DFT results

r²SCAN+rVV10 predicts that a freestanding (001)-oriented Hf0.5Zr0.5O2 thin film 6 cation layers thick, cut from the ferroelectric orthorhombic Pca2_1 phase (polarization along the c axis, alternating Hf/Zr layers, per 26 Å² surface cell: 3 adsorbed H2O per side, 1 H⁺ moved from the positive to the negative side) (remark: not checked against measurements; some molecules are loosely bound and turn easily; sensitive to the arrangement of H) has a vacuum level at the polarization's positive face minus that at its negative face of 0.93 eV.
PBEsol on r²SCAN+rVV10 geometries predicts that a freestanding (101)-oriented ZrO2 thin film 6 cation layers thick, cut from the ferroelectric orthorhombic Pca2_1 phase (P along c, adsorption of 1 OH⁻ on the P+ surface and 1 H⁺ on the P− surface per 37 Å²) (remark: not checked against measurements; sensitive to the arrangement of H) has a vacuum level at the polarization's positive face minus that at its negative face of -0.03 eV.
LDA on r²SCAN+rVV10 geometries predicts that a freestanding (111)-oriented HfO2 thin film 5 cation layers thick, cut from the ferroelectric orthorhombic Pca2_1 phase (polar along c, each face carrying 1 HCl per 45 Å² surface cell) (remark: not checked against measurements; sensitive to the arrangement of H) has a vacuum level at the polarization's positive face minus that at its negative face of -2.12 eV.